Simulation summary

At the vdW-DF-cx level, HfPd2Te4Se2 (P3m1) (-0.8% biaxial strain in the (0001) plane) shows a density of electronic states g(E) within roughly 0.2 eV on either side of the Fermi level of 0.493 states/eV per atom.
According to LDA, GdAgGe (P-62m) (+1.6% biaxial strain in the (0001) plane) has a density of electronic states g(E) within roughly 0.2 eV on either side of the Fermi level of 0.200 states/eV per atom, a spin polarisation in the vicinity of the Fermi level of -20.76 % and a max. atomic spin moment m_s of 6.934 μ_B.
At the r²SCAN level, Fe2 O1 Se1 (R-3m) (remark: not the ground state) shows a density of electronic states g(E) within roughly 0.2 eV on either side of the Fermi level of 0.607 states/eV per atom, a Fermi velocity averaged over the Fermi surface of 2.381 10⁵ m/s, a spin polarisation in the vicinity of the Fermi level of -52.63 % and a max. atomic spin moment m_s of 3.412 μ_B.
At the PBEsol level, titanium(II) selenide (P6_3/mmc) ((0001) plane strained biaxially by +2.4%, remaining dimensions unchanged) shows a density of electronic states g(E) within roughly 0.2 eV on either side of the Fermi level of 0.679 states/eV per atom, an E_strain of 14.65 meV per atom and an average in-plane stress (tensile positive) of 5.501 GPa.
According to PBE, LiCaAgAl (F-43m) has a density of electronic states g(E) within roughly 0.2 eV on either side of the Fermi level of 0.576 states/eV per atom and a Fermi velocity averaged over the Fermi surface of 4.629 10⁵ m/s.
At the PBEsol level, Pd4 Sc1 Zr1 (F-43m) shows a density of electronic states g(E) within roughly 0.2 eV on either side of the Fermi level of 0.834 states/eV per atom.
According to PBEsol, Al4 Co1 Ni3 (R-3m) (+1.5% (0001) biaxial strain) has a density of electronic states g(E) within roughly 0.2 eV on either side of the Fermi level of 0.507 states/eV per atom, an E_strain of 6.064 meV per atom and an average in-plane stress (tensile positive) of 5.584 GPa.
According to LDA, fluorite-type Al2Cu (Fm-3m) (-3% (001) biaxial strain) has a density of electronic states g(E) within roughly 0.2 eV on either side of the Fermi level of 0.274 states/eV per atom, a Fermi velocity averaged over the Fermi surface of 11.04 10⁵ m/s, an E_strain of 16.41 meV per atom and an average in-plane stress (tensile positive) of -6.021 GPa.
According to AM05, C1 Si7 (Pm) has a density of electronic states g(E) within roughly 0.2 eV on either side of the Fermi level of 0.083 states/eV per atom.
According to r²SCAN, Ba (Im-3m) has a density of electronic states g(E) within roughly 0.2 eV on either side of the Fermi level of 1.252 states/eV per atom, a Fermi velocity averaged over the Fermi surface of 3.760 10⁵ m/s, a direction-averaged ω_p of 2.899 eV and a ⟨ρλ⟩ (orientational average) of 25.57 10⁻¹⁶ Ω m².
According to WC, Cl3 Hg1 K1 (Pm-3m) (using the KCdCl3 cell parameters) has a density of electronic states g(E) within roughly 0.2 eV on either side of the Fermi level of 0.093 states/eV per atom.
According to r²SCAN+SOC, In1 Se4 Ta1 (Cmmm) (using the BiTaSe4 cell parameters) has a density of electronic states g(E) within roughly 0.2 eV on either side of the Fermi level of 0.183 states/eV per atom.
According to MS2, As2 Cu4 Sr1 (R-3m) (-3% (0001) biaxial strain) has a density of electronic states g(E) within roughly 0.2 eV on either side of the Fermi level of 0.284 states/eV per atom.
According to LDA, Cu3Au-type TiPt3 (-2.4% (001) biaxial strain) has a density of electronic states g(E) within roughly 0.2 eV on either side of the Fermi level of 0.416 states/eV per atom and a Fermi velocity averaged over the Fermi surface of 2.776 10⁵ m/s.
According to r²SCAN, C5 Hf1 Ta2 W2 (Imm2) (uniaxial strain ∥ [010]: +2.4%, transverse dimensions constant) has a density of electronic states g(E) within roughly 0.2 eV on either side of the Fermi level of 0.399 states/eV per atom, an E_strain of 11.71 meV per atom and a uniaxial stress σ (positive in tension) of 13.92 GPa.
According to r²SCAN, MnP-type platinum monosilicide (P = 3 GPa) has a density of electronic states g(E) within roughly 0.2 eV on either side of the Fermi level of 0.221 states/eV per atom.
At the r²SCAN level, Al3 Pt2 Ti1 (P-3m1) shows a density of electronic states g(E) within roughly 0.2 eV on either side of the Fermi level of 0.701 states/eV per atom.
At the rSCAN level, C54 TiSi2 (Fddd) (+2% biaxial strain in the (001) plane) shows a density of electronic states g(E) within roughly 0.2 eV on either side of the Fermi level of 0.329 states/eV per atom.
According to PBE, C1 Cr2 N1 (P-6m2) (+2.4% (10-10) biaxial strain) has a density of electronic states g(E) within roughly 0.2 eV on either side of the Fermi level of 0.485 states/eV per atom.
According to r²SCAN, Co1 Ge1 Ni1 Si1 (Pmc2_1) (-2.25% (100) biaxial strain) has a density of electronic states g(E) within roughly 0.2 eV on either side of the Fermi level of 0.217 states/eV per atom, an E_strain of 5.928 meV per atom and an average in-plane stress (tensile positive) of -4.039 GPa.
At the PBEsol level, SrCaRu2O6 (Imm2) (-1.5% uniaxial strain along [100]) shows a density of electronic states g(E) within roughly 0.2 eV on either side of the Fermi level of 0.540 states/eV per atom, a spin polarisation in the vicinity of the Fermi level of -23.87 %, a max. atomic spin moment m_s of 0.951 μ_B, an E_strain of 1.649 meV per atom and a uniaxial stress σ (positive in tension) of -2.910 GPa.
At the PBE level, WC-type tungsten mononitride (+1.2% (0001) biaxial strain) shows a density of electronic states g(E) within roughly 0.2 eV on either side of the Fermi level of 0.519 states/eV per atom, a Fermi velocity averaged over the Fermi surface of 6.909 10⁵ m/s, an E_strain of 5.364 meV per atom and an average in-plane stress (tensile positive) of 7.146 GPa.
According to LDA, Bi2 Pb1 Sn1 (R3m) has a density of electronic states g(E) within roughly 0.2 eV on either side of the Fermi level of 0.535 states/eV per atom and a Fermi velocity averaged over the Fermi surface of 9.942 10⁵ m/s.
At the PBEsol level, La3 Pt1 (P6_3/mmc) (remark: doubtful) shows a density of electronic states g(E) within roughly 0.2 eV on either side of the Fermi level of 1.349 states/eV per atom.
According to LDA, Ag1 In1 (R-3m) (+2% (0001) biaxial strain) has a density of electronic states g(E) within roughly 0.2 eV on either side of the Fermi level of 0.363 states/eV per atom.
According to PBEsol, C1 N2 Nb3 Ta3 (P3m1) has a density of electronic states g(E) within roughly 0.2 eV on either side of the Fermi level of 0.377 states/eV per atom.
According to LAK, Cr1 Ga1 P1 (P-62m) has a density of electronic states g(E) within roughly 0.2 eV on either side of the Fermi level of 0.513 states/eV per atom, a spin polarisation in the vicinity of the Fermi level of 4.40 % and a max. atomic spin moment m_s of 1.884 μ_B.
According to PBE, Co1 Fe3 Ni1 (Fmm2) (-3.6% (100) biaxial strain) has a density of electronic states g(E) within roughly 0.2 eV on either side of the Fermi level of 0.794 states/eV per atom, a spin polarisation in the vicinity of the Fermi level of -47.73 % and a max. atomic spin moment m_s of 2.571 μ_B.
At the WC level, ordered Co2Si0.5Ge0.5 (P-6m2) shows a density of electronic states g(E) within roughly 0.2 eV on either side of the Fermi level of 0.950 states/eV per atom.
According to PBE, Cr2PGe (P-6m2) has a density of electronic states g(E) within roughly 0.2 eV on either side of the Fermi level of 0.663 states/eV per atom and a Fermi velocity averaged over the Fermi surface of 2.337 10⁵ m/s.
At the PBE level, triniobium aluminide (Pm-3n) (using the Nb3Pb cell parameters) (remark: doubtful: the average over energy may be far from the value at the Fermi level itself, and can even change the other way) shows a density of electronic states g(E) within roughly 0.2 eV on either side of the Fermi level of 1.779 states/eV per atom.
At the rSCAN level, ordered PtGe0.25Si0.75 (Pm) (-0.8% [010] uniaxial strain) shows a density of electronic states g(E) within roughly 0.2 eV on either side of the Fermi level of 0.231 states/eV per atom.